First-principles data

* gas-phase electron–ReO3Cl collision process yielding the ReO3⁺ fragment ion, a neutral Cl atom and 2 free electrons: CCSD(T)//ωB97X-D3(BJ) (remark: not checked against measurements; some of this molecule's thresholds have a large triples correction) thermochemical threshold at 0 K 14.56 eV
* WSi2, surface step with line direction [1-10] on the (110) plane, C11b structure, unreconstructed, one layer high, from the vicinal (1 1 -1) surface with terraces 7.8 Å wide, second lowest-energy edge termination in PBEsol at midway chemical potentials, whose least coordinated atom is Si with 5 neighbours, stoichiometric: LDA on rescaled PBEsol geometries (remark: such dipoles came out smaller than the few measured ones) step-induced dipole moment μ per edge repeat (μ > 0 lowers the work function) -0.225 D
* a-HfO2 with a surface OH coverage of 6.7 per nm², HfI4 adsorbed on a full inhibitor layer of bis(dimethylamino)dimethylsilane (bound by SiMe2(NMe2)2 + H* → SiC4H12N* + C2H7N; 1.7 per nm²), less one molecule per cell,, in-plane cell area 1.19 nm²: r2SCAN+rVV10 (remark: one patch of a glass that a learned potential made) shortest distance from the molecule's Hf to the surface's O 2.18 angstrom, vertical position of the precursor's Hf atom relative to the topmost non-hydrogen atom of the unperturbed layer, positive above -1.8 angstrom, total Bader charge of the adsorbed molecule 0.00 e
* HBr/wz-ZnO(10-10) adsorption system (8.9 molecules nm⁻², initially bare surface), 1.34 nm² slab cell: r2SCAN+rVV10 (remark: a rebuilt layer, which a real surface needn't reach) initial-state mean Bader charge of the surface oxygen atoms that go on to bond 1 added H -1.25 e, mean Bader charge of surface O bonded to 1 added H, after modification -1.27 e, mean O–Zn back-bond length before modification, for back bonds that stay intact, surface O bonded to 1 of the added H 1.921 angstrom, avg. O-Zn back bond length, modified surface, intact bonds, surface O with 1 added H 1.986 angstrom
* amorphous phase of In-Ga-Zn-O with 3:1:1 cation stoichiometry, O atom (bonded to 2 In, 1 Ga and 1 Zn at 1.85 to 2.30 Å), non-defective cell, melt-quench realization 4: HSE06 on r2SCAN geometries (remark: such values missed their lab check; a learned potential made the glass) ¹⁷O C_Q -3.24 MHz
* H at the symmetric Σ9 (221)[1-10] tilt GB in Cu (fcc), interstitial occupancy, solute areal density of 1.3×10¹⁴ cm⁻²: r2SCAN meta-GGA nearest-neighbour H–Cu spacing (minimum) 1.78 angstrom, Bader-analysis charge state of the hydrogen solute (negative = electrons gained) -0.27 e, additional expansion perpendicular to the boundary plane vs. the clean boundary 0.01 angstrom
* Rh_Ni defect 4.2 Å beneath the Al/Ni-terminated (110) surface of NiAl: BEEF-vdW on rescaled rev-vdW-DF2 geometries (remark: the same calculation in rev-vdW-DF2 missed its lab check on pure metals) Rh-for-Ni substitutional energy E_subst (reference states: pure solid Rh, pure ferromagnetic solid Ni) -0.63 eV
* amorphous SiO2 surface at a coverage of 4.1 OH per nm², Hf atom (in C11H24HfN3; bonded to 3 N and 5 C, and to O of the surface) of reacted HfCp(NMe2)3 (turned into C11H24HfN3 (with H from the slab, on O)), adsorption density 0.69 nm⁻²: r2SCAN ΔSCF on r2SCAN+rVV10 geometries (remark: its lab check passed, but had no case like this; one small patch, and a learned potential made the glass; the surface is metastable, as it has a lower form; its calibration, in a metal, may not carry over; other products may be lower; less sure for a transition metal in a compound) binding energy Eb of the hafnium 4f7/2 level with respect to the vacuum level of the surface without adsorbates (calibrated to one measured line) 21.19 eV
* gaseous SbOBr2, name: dibromooxoantimony: B2GP-PLYP-D3(BJ)//ωB97X-D3(BJ) (remark: not checked against measurements; not a one-electron transition, so may not be a spectrum's first strong band) vertical IE 10.13 eV
* tetragonal Hf0.5Zr0.5O2 in P42/nmc with Y at 6.25% and Ce at 3.12% of the cation sites and O vacancies at 1.56% of the O sites for charge neutrality, unstressed, disorder represented by a single Zr15Hf14Y2CeO63 quasirandom cell: HSE06 hybrid DFT (remark: the same calculation in r2SCAN+rVV10 missed its lab check) ⟨ε^S⟩, static relative permittivity 45.0, lowest principal low-frequency permittivity at constant strain, electronic plus ionic 21.9, intermediate principal component of the static permittivity tensor (clamped) 47.0, largest principal static εr at constant strain 66.1
* Mo(CO) on N-precovered Mo(110) (10.7 N/nm²), slab cell with a surface area of 1.12 nm²: rev-vdW-DF2 (remark: this method missed its lab check on clean surfaces; the surface itself rearranges; the layer has a lower arrangement that the search missed) formation energy taking Mo(s), CH4(g), H2O(g) and H2(g) as the reference states 0.99 eV, adsorption energy relative to that on the clean surface (positive = destabilized) -0.71 eV
* otherwise clean Si(001)-2×1 with one As atom in the nearest like top site not bonded to the site, reaction Cl* + H* → HCl(g) (recombinative desorption) at the two atoms of one dimer (Si-Cl and Si-H), in-plane supercell area 2.36 nm²: r2SCAN+rVV10 (remark: the saddle may be that of another motion) ΔE_ZPE of activation -0.05 eV
* H2S adsorbate on the clean (10-10) surface of ruthenium, coverage 1.09 per nm², reacted: split into S (on Ru) and 2 × H (on Ru), 2 S-H bonds opened: rev-vdW-DF2 (remark: the same calculation in r2SCAN+rVV10 missed its lab check; other products may be lower) reactive adsorption energy E_ads vs. gas-phase adsorbate (more negative = stronger binding) -3.95 eV
* In-Zn-O in the amorphous phase (In:Zn at. ratio 5:1), O atom (bonded to 3 In and 1 Zn; 3.14 Å from the defect) at an O vacancy (charge +2; the missing O was bonded to 4 In and 1 Zn; nearest metals Zn at 2.2 Å, In at 2.5 Å, In at 2.6 Å, In at 2.7 Å and In at 2.8 Å): HSE06 on r2SCAN geometries (remark: such values missed their lab check; a learned potential made the glass) ¹⁷O C_Q 2.97 MHz
* an O vacancy with added F near the interface of amorphous Al2O3 on amorphous SiO2, 1.2 Å into the amorphous Al2O3 from interface 1: HSE06 hybrid DFT (remark: one site in one model; a nearby site is lower; a lower state of another sort isn't counted; includes a wider rearrangement of the stack; a lower structure may be missing; not checked against measurements) energy required to remove the F atom to a free atom, with the Fermi level at the VBM of amorphous Al2O3 3.24 eV, dissociation energy for release of a free F atom, EF at midgap of a-Al2O3 5.96 eV
* CH2NH(a) → CH2(a) + NH(a), IrAl(110), Al/Ir termination: RPBE//rev-vdW-DF2 (remark: not checked against measurements) energy of reaction with all species adsorbed separately 0.17 eV
* F_i in a-In-Ga-O (In:Ga = 1:2), fluoride site at q = -1, F–In bond lengths 2.10 and 2.10 Å, Fermi level at the CBM, referenced to ½F2: r2SCAN meta-GGA (remark: a learned potential made the glass; not checked against measurements; one site in one model) energy of formation for charge state -1 -3.13 eV
* conversion of molecularly adsorbed N2 to 2 surface-bound N atoms on Si-terminated MoSi2(112) (tetragonal phase, preadsorbed N areal density 9.7 nm⁻²), slab cell with a surface area of 1.24 nm²: harmonic transition-state theory on RPBE//rev-vdW-DF2 (remark: the surface itself rearranges; the layer has a lower arrangement that the search missed; may include a further rebuilding of the surface; the reactant is unbound in this method, so this means little) log10 of the rate constant of the forward reaction in s⁻¹ at 200 °C -7.4, log10 of the rate constant of the forward reaction in s⁻¹ at 300 °C -4.6, log10 of the rate constant of the forward reaction in s⁻¹ at 400 °C -2.6
* gaseous Ru(CO)4(NCMe)⁺, doublet, cation of: (acetonitrile)tetracarbonylruthenium: ωB97X-D3(BJ) Hirshfeld charge of the ruthenium atom 0.33 e, Hirshfeld q_min(CO ligand) 0.08 e, Hirshfeld charge of the most positive CO ligand 0.11 e, Hirshfeld charge on the acetonitrile ligand 0.28 e, spin population (Hirshfeld) of the ruthenium atom 0.67, lowest net spin Nα − Nβ on one CO ligand (Hirshfeld partitioning) 0.06
* cubic GaP, Ta interstitial (Ta_i): DD-RSH-CAM (remark: a lower state may be missing; this method missed its lab check on levels) luminescence band width at 300 K for capture of an electron by the defect with charge +2 0.23 eV
* V_O near the Al2O3/GaN(0001) interface, 1.1 Å into the amorphous Al2O3 from interface 2, the N face, (000-1), of GaN against Al2O3, total charge 0, reaction: among the atoms of the O vacancy + H2, a step that breaks O-Al, Al-O, Al-Al, Al-H and O-H and forms Al-O, Al-H, Al-H, Al-O, Al-H, Al-O and Al-H: RPBE (remark: one path at one site in one model; a more direct path may be much lower; not checked against measurements) Ea,rev 2.17 eV
* tetragonal Hf0.5Zr0.5O2 in P42/nmc with Y at 3.12% and Gd at 3.12% of the cation sites and O vacancies at 1.56% of the O sites for charge neutrality, unstressed, disorder represented by a single Hf15Zr15YGdO63 quasirandom cell: r2SCAN+rVV10 (remark: not checked against measurements) bulk modulus K (VRH) 199 GPa, Hill shear modulus, GH 71 GPa
* Σ9 (771)/(-5-57)[1-10] asymmetric tilt grain boundary in diamond-cubic C: DFT (PBEsol) (remark: from thin grains and few k-points, so it can be tenths of an eV off; the two grains' band edges are offset, which narrows the gap; a lower structure may exist) calculated energy gap Eg 2.17 eV
* gaseous CHBr2⁺, singlet, cation of: dibromomethyl radical: ωB97X-D3(BJ) C–H interatomic distance 1.089 angstrom, C–Br distance (center to ligand) 1.772 angstrom, θ_Br-C-Br 125 degrees, Br–C–H interatomic angle 118 degrees